Computed values

| formula | case | method | remark | transition-state energy E<sub>TS</sub> referenced to an isolated neutral DB, H<sub>2</sub>(g) and a hole at the germanium valence band edge [eV] | final-state energy relative to the isolated neutral dangling bond, gas-phase H<sub>2</sub> and a hole at the Ge VBM [eV] |
|---|---|---|---|---|---|
| Si dangling bond (backed by two O and one Ge) near the interface of SiO2 on Ge(001) | 1.1 Å into the amorphous SiO2 from interface 2, total charge +1, reaction: Si-H + H on an anion → bare Si + H2 | HISS | one path at one site in one model; the bonds that change differ from those named; the same calculation in HSE06 missed its lab check | -0.07 | -1.38 |